First-principles data

formula  symmetry  functional  magnetization M [μ_B/atom]
Os2ThP2  P3221  r²SCAN  0.00
HgHfB  P-3m1  r²SCAN  0.00
ordered Ba0.5Ca0.5HfO3  R3  HSE06  0.00
ZrSi  Fm-3m  r²SCAN  0.00
SiC  P-3m1  HSE06  0.00
KAsO3  P-1  r²SCAN  0.00
CuLaSrSe3  Pnma  r2SCAN+rVV10  0.00
Ti2Tl6O7  R-3  r2SCAN+rVV10  0.00